| formula | system | method | remark | Bi 4f core-level binding energy shift relative to substitutional Bi on the Si site in charge state +1 [eV] | initial-state contribution to the Bi 4f core-level shift relative to substitutional Bi on the Si site in charge state +1 [eV] | final-state contribution to the Bi 4f core-level shift relative to Bi on the Si site in charge state +1 [eV] |
|---|---|---|---|---|---|---|
| silicon-I | (C_Si–Bi_Si) defect complex, charge -1, atom: Bi with 3 Si at 2.65 to 2.66 Å and 1 C at 2.81 Å, part of the defect | r2SCAN ΔSCF | such values missed their lab check, which had only other elements; one k-point can split like atoms by about 0.3 eV; the frozen core may make Bi's shifts too large | -1.31 | -1.21 | -0.10 |